Computed values

GeAs2Te4 [R-3m], +1% biaxial strain in (0001), no Poisson relaxation; DFT-HSE06; calculated band gap 0.48 eV